## N_O in amorphous Ga-Zn oxide (Ga:Zn = 1:5), n-type limit (E$_F$ at the CBM), chemical potentials set by ½N$_2$ and ½O$_2$, original first shell of the O site: Ga at 1.81 Å, Zn at 1.86 and 1.92 Å
HSE06 hybrid DFT results
remark: a learned potential made the glass; not checked against measurements, and a related check on crystals missed; one site in one model
formation energy in charge state -1: 3.93 eV

## CH$_2$C(C)CO(ads) on Ru(10$\bar{1}$5)
r2SCAN+rVV10//rev-vdW-DF2 results
remark: the same calculation in rev-vdW-DF2 missed its lab check
formation energy referenced to gas-phase CH$_4$, H$_2$O and H$_2$: 3.99 eV